Q: What does rev-vdW-DF2//r2SCAN+rVV10 give for butanethiol adsorbed on Ru (0001), bare (1.01 nm² cell) (remark: this method missed its lab check on desorption)?
A: The energy change on adsorption of the intact molecule (negative if bound) is -1.77 eV.

Q: What does optB88-vdW//r2SCAN+rVV10 give for (cyclopentadienyl)tris(dimethylamido)hafnium adsorbed on a full inhibitor layer of trimethoxy(phenyl)silane (bound by SiPh(OMe)3 + H* → SiC8H11O2* + CH4O; 2.1 per nm²) on amorphous SiO₂ with 4.1 OH/nm² (1.45 nm² cell) (remark: not checked against measurements; one patch of a glass that a learned potential made; the slab has a lower form)?
A: The energy change on adsorption of the intact molecule (negative if bound) is -1.01 eV.

Task: estimate the rev-vdW-DF2//r2SCAN+rVV10 result for tetraisopropoxohafnium adsorbed on a full inhibitor layer of acetylacetone (enol) (bound by Hacac → C5H7O2* + ½ H2; 2.7 per nm²) on W (110), bare (1.48 nm² cell) (remark: not checked against measurements).
Answer: energy change on adsorption of the intact molecule (negative if bound) -0.75 eV